Calculated properties

| crystal | space group | case | functional | remark | result |
|---|---|---|---|---|---|
| unsupported (110) nanosheet comprising 4 cationic layers of orthorhombic Pbcn-Hf₀.₅Zr₀.₅O₂ | - | indexed on a 5.0 × 5.7 × 5.2 Å cell, Hf and Zr in alternate planes, with 3 H2O taken up on each face per 39 Å² cell | r2SCAN+rVV10 | the same calculation in HSE06 missed its lab check; it may have no barrier to the lower form; some molecules are loosely bound and turn easily; sensitive to the arrangement of H; only metastable; the k-mesh can miss a band edge | ionisation energy (from the bulk band edge, face with the higher vacuum level) 7.44 eV; ionisation energy (from the bulk band edge, face with the lower vacuum level) 6.88 eV |
| GaAs | F4̄3m | Ge substituting for As at the As core of a 90° Shockley partial, Burgers vector 1/6⟨112⟩, line along ⟨110⟩, glide plane (111), core structure: glide set, with the double-period reconstruction, one defect per 16.0 Å of line | r2SCAN | - | distance from Ge to its nearest atom (in the bulk, charge -1) 2.40 Å; Löwdin charge of Ge (in the bulk, charge -1) -0.16 e |
| (111) surface of germanium with every outermost atom terminated by a single hydrogen atom | - | etch step (*Ge)GeH2Cl + H2O(g) → *GeH + GeH2Cl(OH)(g) (H2O breaking the last Ge-Ge back bond), 1.25 nm² cell | HSE06-D3(BJ)//r2SCAN+rVV10 | its k-points omit Γ, so the gap may be too wide | lowest unoccupied level of the slab (after the step, with any gaseous product gone, relative to vacuum) -3.05 eV |
| (CH₃)₃CNH₂(a) → CH₃C(CH₂)(CH₃)NH₂(a) + H(a) on the Co(0001) facet | - | - | harmonic transition-state theory on RPBE//rev-vdW-DF2 | - | log10 of the forward rate constant in s⁻¹ (200 °C) 1.4; log10 of the forward rate constant in s⁻¹ (300 °C) 3.3; log10 of the forward rate constant in s⁻¹ (400 °C) 4.7; log10 of the backward rate constant in s⁻¹ (300 °C, per site at unit coverages) 7.7; log10 of the reaction probability per collision from the gas (300 °C) -13.4 |
| Ti5Si3 | P63/mcm | La migration by the vacancy mechanism, on Ti's site, paired with a vacancy of Ti, rich limits set by the pure elements or spontaneous vacancies, ignoring other compounds | RPBE on r2SCAN geometries | the same calculation in r2SCAN missed its lab check; an upper bound; diffusion in real samples may be far faster | activation energy of diffusion with equilibrium vacancies (Ti-rich) 4.96 eV; activation energy of diffusion with equilibrium vacancies (Si-rich) 3.76 eV |
| amorphous indium-gallium oxide (1:2 In:Ga) | - | O atom (bonded to 2 In and 2 Ga; 2.50 Å from the defect) at an O vacancy holding one H (charge -1; as H on metal; the missing O was bonded to 3 In and 1 Ga; nearest metals Ga at 1.8 Å, In at 2.2 Å, In at 2.4 Å, In at 2.7 Å and Ga at 2.8 Å) | r2SCAN | not checked against measurements; a learned potential made the glass; metals trap two of the electrons, and in HSE06 such forms are almost never as stable as charge +1; includes a lasting rearrangement of the glass; without the cell's charged background, about 0.2 eV higher per unit of positive charge; with the core hole its sign may differ | initial-state O 1s binding-energy shift (relative to its element's mean in the defect-free film) 0.51 eV; initial-state O 1s binding-energy shift (relative to the same atom without the defect) 0.13 eV |
| the gas-phase ligand exchange SnHCl + SiH4 → SnH2 + SiH3Cl | - | - | PW6B95-D3(BJ)//ωB97X-D3(BJ) | not checked against measurements | activation enthalpy at 298 K (from separated reactants, singlet path) 60.0 kJ/mol |
| the gas-phase dissociative electron attachment e⁻ + CuCp(PH3) → Cu(PH3) + Cp⁻ | - | - | CCSD(T)//ωB97X-D3(BJ) | not checked against measurements | thermochemical threshold energy at 0 K 2.24 eV |
| monoclinic HfO2(010) between TiN(001) electrodes | - | O atom (bonded to 3 Hf at 2.02 to 2.26 Å; 2.4 Å from the defect's centre; 4.5 Å into the monoclinic HfO2(010) from the electrode's outer plane) at an O vacancy (4.4 Å into the monoclinic HfO2(010) from the electrode's outer plane) in a stack | LAK ΔSCF on r2SCAN geometries | atoms' shifts narrowly missed their lab check; one small model of the interface; the stack has a lower, rebuilt form | core-level O 1s binding-energy shift (relative to the same atom without the defect) 0.26 eV |
| amorphous multicomponent oxide with In, Ga and Zn cations in a mole ratio of 1:3:2 | - | Ga atom (bonded to 4 O; 3.85 Å from the defect) at interstitial H (charge +1; as a hydroxyl; nearest metals Zn at 2.4 Å, In at 2.5 Å, Zn at 2.6 Å, Ga at 2.8 Å and Zn at 3.5 Å) | r2SCAN | not checked against measurements; a learned potential made the glass; without the cell's charged background, about 0.2 eV higher per unit of positive charge; with the core hole its sign may differ | initial-state Ga 1s binding-energy shift (relative to its element's mean in the defect-free film) 0.12 eV; initial-state Ga 1s binding-energy shift (relative to the same atom without the defect) 0.07 eV |
| reaction Si2H6* → 2 SiH3* on Si-terminated IrSi(011) (axes b < a < c) precovered with 8.9 Cl per nm² | - | 1.57 nm² cell | optB88-vdW//rev-vdW-DF2 | not checked against measurements | reaction energy (each species adsorbed separately) -1.62 eV |
| silanol-terminated SiO₂ (α-cristobalite, (101) face) with 4.9 single ≡Si–OH sites per nm² | - | O atom (in CHCoO2; bonded to C and Co; one of 2 alike) of the adsorbed product of the step O-Co(C5H5)* + HCOOH → O-Co(O2CH)* + CpH (earlier: CoCp2 binds at O-H and loses Cp as CpH), coverage 0.61 per nm² | HSE06 ΔSCF on r2SCAN+rVV10 geometries | not checked against measurements; the product may have lower forms | core-level O 1s binding-energy shift (relative to O bonded to C in gaseous HCOOH) -0.73 eV |
| sapphire (Al₂O₃) | - | complex of nitrogen at the oxygen position and an oxygen vacancy defect, net spin 0 μB at charge +3 and 1 μB at charge +2, in a metastable form at charge +3 | r2SCAN | one charge would lose its carrier to a band | mass-weighted displacement ΔQ between the charge states (+3/+2) 3.87 amu^½ Å; largest displacement of an atom between the charge states (+3/+2) 0.63 Å |
| a C vacancy near the interface of Al2O3 on 4H-SiC(0001) | - | 1.4 Å into the 4H-SiC from interface 1, the Si face, (0001), of 4H-SiC against Al2O3, at a site bonded to 4 Si | TASK | one site in one model; the defect moves or rebonds away from this site; the same calculation in HSE06 missed its lab check | effective correlation energy U (charge +1) -0.49 eV; effective correlation energy U (charge 0) 1.61 eV |
| single Ir adatom at a close-packed step on vicinal Al(100) | - | - | PBEsol | the same calculation in r2SCAN+rVV10 missed its lab check on metal adatoms; the adatom is metastable, as it's lower once it enters or rearranges the surface | adsorption energy at the step's foot, from the free atom (negative if bound) -9.152 eV |
| amorphous Ga-Zn oxide (Ga:Zn = 1:2) | - | O atom (bonded to 1 Ga and 3 Zn; 3.64 Å from the defect) at an O vacancy (charge 0; the missing O was bonded to 1 Ga and 3 Zn; nearest metals Zn at 1.4 Å, Zn at 1.8 Å, Zn at 1.8 Å, Ga at 3.2 Å and Zn at 3.2 Å) | r2SCAN | such values missed their lab check; a learned potential made the glass; includes a lasting rearrangement of the glass; the sign means little, as η is near 1 | quadrupole coupling C_Q of ¹⁷O -2.62 MHz; field-gradient asymmetry η 0.92 |
| pristine Ru(0001) slab | - | band of the wag of NH2 bonded to two Ru (one mode per cell) at the reacting site before the step NH2* → NH* + H* (earlier: NH2 is adsorbed alone), 1.0 nm² cell | r2SCAN+rVV10 | not checked against measurements | infrared intensity (per cell, field normal to the surface) 0.0 km/mol |
| pseudomorphic Si0.5Ge0.5 on Si(001) | - | Ge atom (bonded to 1 H at 1.68 Å, 1 Si at 2.37 Å and 2 Ge at 2.40 to 2.41 Å; bonded to the added H; 7.5 Å into the Si0.5Ge0.5 from the other interface) at interstitial H (charge +1; 8.2 Å into the Si0.5Ge0.5 from the interface) in a stack | HSE06 ΔSCF | atoms' shifts narrowly missed their lab check; one small model of the interface | core-level Ge 2p binding-energy shift (relative to the same atom without the defect) 0.97 eV |
| amorphous indium-zinc oxide (2:1 In:Zn) | - | O atom (bonded to 3 In; 3.55 Å from the defect) at an O vacancy holding one H (charge -1; as H on metal; the missing O was bonded to 3 In; nearest metals In at 1.7 Å, In at 1.9 Å, In at 2.2 Å, In at 3.3 Å and In at 3.7 Å) | r2SCAN | such values missed their lab check; a learned potential made the glass; it may ionize in a larger cell; metals trap two of the electrons, and in HSE06 such forms are almost never as stable as charge +1 | quadrupole coupling C_Q of ¹⁷O 5.18 MHz; field-gradient asymmetry η 0.77 |
| rutile GeO2 (P42/mnm) with H on 3.12% of the O sites (2.2×10²¹ cm⁻³) | - | periodic array of neutral dopants, at the undoped r2SCAN lattice, no spin-orbit coupling | HSE06 on r2SCAN geometries | this method missed its lab check; dopant states pin the Fermi level, so the carrier count is an estimate | optical effective mass along c (undoped host with as many electrons in rigid bands) 0.355 m_e; optical effective mass perpendicular to c (undoped host with as many electrons in rigid bands) 0.450 m_e |
| diamond cubic Si | Fd-3m | Bi on Si's site next to interstitial Si, net spin 1 μB at charge +2 and 0 μB at charge +1, in a metastable form at charge +1 | HSE06 | one charge is never the lowest (negative U); it has rearranged away from the named sites; the pair isn't bound at some charges; such values missed their lab check | relaxation energy (charge +2, from the geometry of charge +1) 0.27 eV; Huang Rhys factor (charge +2, from the geometry of charge +1) 15; effective phonon energy (charge +2, along the +2/+1 configuration coordinate) 19 meV; relaxation energy (charge +1, from the geometry of charge +2) 0.19 eV; Huang Rhys factor (charge +1, from the geometry of charge +2) 13; effective phonon energy (charge +1, along the +2/+1 configuration coordinate) 15 meV |
| aminated m-HfO₂(001) (bridging NH₂: 3.8 nm⁻², bridging OH: 3.8 nm⁻²) | - | band of the bend of NH bonded to two Hf and Mo (the higher in wavenumber of 2 such; one mode per cell) at the reacting site after the step N-H* + MoO2Cl2 → N-MoO2Cl* + HCl, 1.1 nm² cell | rev-vdW-DF2 | not checked against measurements; the product may have lower forms | infrared intensity (per cell, field normal to the surface) 0.7 km/mol |
| reaction SiH3Cl* → SiH2Cl* + H* on Si-terminated MnP-type RhSi(011) (axes b < a < c) precovered with 4.4 PF3 per nm² | - | 1.58 nm² cell | rev-vdW-DF2 | this method missed its lab check on clean surfaces' barriers; an adsorbed state may be short-lived | activation barrier from the adsorbed reactant 0.15 eV |
| amorphous indium-zinc oxide (5:1 In:Zn) | - | O atom (bonded to 4 In; 3.43 Å from the defect) at interstitial H (charge +1; as a hydroxyl; nearest metals In at 2.4 Å, In at 2.6 Å, Zn at 2.8 Å, In at 2.8 Å and In at 2.8 Å) | LAK on r2SCAN geometries | such values missed their lab check; a learned potential made the glass | quadrupole coupling C_Q of ¹⁷O 3.10 MHz |